Simulation summary

Calculations on hydrolytic Si–Si scission of Si(GeH3)(SiH3)(OH)-SiH3, a cluster model for SiGe, in water (3 further explicit waters, in pure water, direct path with no adduct) with PBE0-D3(BJ)/SMD//B3LYP-D4 (remark: this method missed its lab check; the change with temperature is unreliable) yield a log10 k (Eyring, per bond, k in s⁻¹, 80 °C, pure water) of -4.7 and a log10 k (Eyring, per bond, k in s⁻¹, 160 °C, pure water) of -3.0.
Calculations on wet-chemical oxidation by aqueous HO2⁻ of the Ge-H bond in Ge(GeH3)2F-H (cluster model for germanium) (3 further explicit waters, etchant at 1 mol/L, multistep oxidation) with r2SCAN-D4/SMD//B3LYP-D4 (remark: this method missed its lab check; the change with temperature is unreliable; ωB97M-V's barriers for Ge and SiGe are far above those from measured etch rates) yield a log10 of the reaction rate per bond in 1/s from the Eyring equation at 80 °C with 1 M etchant of 2.6.
Calculations on the rupture of the Si–N linkage upon HF2⁻ attack on Si(OH)3–N(SiH3)2 (a molecular model of silicon nitride) in aqueous media (3 further explicit waters, etchant at 1 mol/L, associative path) with DLPNO-CCSD(T)/CBS//B3LYP-D4 plus ωB97M-V/SMD solvation (remark: this method missed its lab check; the change with temperature is unreliable; ωB97M-V's Si-N barriers are far below those from measured etch rates) yield a log10 of the reaction rate per bond in 1/s from the Eyring equation at 80 °C with 1 M etchant of -0.2.
With PBE0-D3(BJ)/SMD//B3LYP-D4, we obtain for the aqueous-phase reaction of H2O with Si(OH)3-SiH2OH (Si cluster model) that breaks the Si-Si bond (3 further explicit waters, in pure water, associative path) (remark: this method missed its lab check; the change with temperature is unreliable) a log10 k (Eyring, per bond, k in s⁻¹, 80 °C, pure water) of -4.1 and a log10 k (Eyring, per bond, k in s⁻¹, 160 °C, pure water) of -2.8.
With ωB97M-V/C-PCM//B3LYP-D4, we obtain for the Si–Cl bond-breaking reaction of Si(OH)3-Cl with water in the aqueous phase (3 further explicit waters, in pure water, associative path) (remark: this method missed its lab check; the change with temperature is unreliable) a log10 k (Eyring, per bond, k in s⁻¹, 80 °C, pure water) of 5.6 and a log10 k (Eyring, per bond, k in s⁻¹, 160 °C, pure water) of 5.4.
Calculations on the cleavage of the Si–Ge bond by aqueous F⁻ in the SiH2(OH)-GeH3 cluster model of SiGe (3 further explicit waters, etchant at 1 mol/L, associative path) with ωB97M-V/C-PCM//B3LYP-D4 (remark: this method missed its lab check; the change with temperature is unreliable; rough, as its top isn't a saddle; ωB97M-V's barriers for Ge and SiGe are far above those from measured etch rates) yield a log10 of the reaction rate per bond in 1/s from the Eyring equation at 80 °C with 1 M etchant of 4.5.
Calculations on neutral aqueous hydrolysis of Si(GeH3)F2–GeH3 (a cluster mimicking SiGe) at the Si–Ge bond (3 further explicit waters, in pure water, associative path) with r2SCAN-D4/SMD//B3LYP-D4 (remark: this method missed its lab check; the change with temperature is unreliable; ωB97M-V's barriers for Ge and SiGe are far above those from measured etch rates) yield a log10 k (Eyring, per bond, k in s⁻¹, 80 °C, pure water) of 3.2 and a log10 k (Eyring, per bond, k in s⁻¹, 160 °C, pure water) of 3.5.
Calculations on the breaking of the B–F bond of [B(OH)2F-F]⁻(aq) by a water molecule with the aid of HF (3 further explicit waters, etchant at 1 mol/L, dissociative path) with r2SCAN-D4/SMD//B3LYP-D4 (remark: this method missed its lab check; the change with temperature is unreliable) yield a log10 of the reaction rate per bond in 1/s from the Eyring equation at 80 °C with 1 M etchant of 4.7.
With PBE0-D3(BJ)/SMD//B3LYP-D4, we obtain for the aqueous cleavage of the Ge-Si bond of GeH2(OH)-SiH3 (a cluster model of SiGe) by water (3 further explicit waters, in pure water, direct path with no adduct) (remark: this method missed its lab check; the change with temperature is unreliable; ωB97M-V's barriers for Ge and SiGe are far above those from measured etch rates) a log10 k (Eyring, per bond, k in s⁻¹, 80 °C, pure water) of -12.3 and a log10 k (Eyring, per bond, k in s⁻¹, 160 °C, pure water) of -9.1.
Calculations on the aqueous cleavage of the Si-H bond of Si(SiH3)F2-H (a cluster model of silicon) by HF2⁻ (3 further explicit waters, etchant at 1 mol/L, associative path) with PBE0-D3(BJ)/SMD//B3LYP-D4 (remark: this method missed its lab check; the change with temperature is unreliable) yield a log10 of the reaction rate per bond in 1/s from the Eyring equation at 80 °C with 1 M etchant of 6.4.
With ωB97M-V/C-PCM//B3LYP-D4, we obtain for the splitting of the Si–Br bond in SiH2(SiH3)–Br (a cluster mimicking Si after halogen-based etching) by molecular water under aqueous conditions (3 further explicit waters, in pure water, associative path) (remark: this method missed its lab check; the change with temperature is unreliable; rough, as its top isn't a saddle) a log10 k (Eyring, per bond, k in s⁻¹, 80 °C, pure water) of 7.7 and a log10 k (Eyring, per bond, k in s⁻¹, 160 °C, pure water) of 7.4.
Calculations on the cleavage of the Ga–Sb bond by aqueous OH⁻ in the GaCl2(H2O)-SbH2 cluster model of GaSb (3 further explicit waters, etchant at 1 mol/L, hydrolysis) with PBE0-D3(BJ)/SMD//B3LYP-D4 (remark: this method missed its lab check; the change with temperature is unreliable; the metal has fewer neighbors than in many solids, so may react far more easily than its film; the metal may hold too few waters; ωB97M-V's barriers on metals are below measured ones) yield a log10 of the reaction rate per bond in 1/s from the Eyring equation at 80 °C with 1 M etchant of -12.4.